Calculated properties

zincblende gallium nitride (No. 216) / revPBE (remark: doubtful: it includes the strain energy of another functional's geometry) / energy difference ΔE with respect to the wurtzite phase 5.94 meV atom⁻¹
InN (indium nitride) (No. 216) / r2SCAN+D4 / energy difference ΔE with respect to the wurtzite phase 13.67 meV atom⁻¹
B1 aluminum nitride / PBEsol (remark: doubtful: it includes the strain energy of another functional's geometry) / energy difference ΔE with respect to the wurtzite phase 105.0 meV atom⁻¹
CdS (cadmium sulfide) (No. 187) / LDA (VWN) (remark: doubtful: it includes the strain energy of another functional's geometry) / energy difference ΔE with respect to the wurtzite phase 291.5 meV atom⁻¹